DFT results

formula	system	theory	remark	maximum total electron ionization cross section σ_max [Å²]	electron energy at the ionization cross section maximum [eV]
gaseous SiF(OSiH3)	name: fluoro(siloxo)silicon	binary-encounter-Bethe (BEB) theory on Hartree-Fock orbitals with an ωB97M-V threshold	not checked against measurements	8.63	78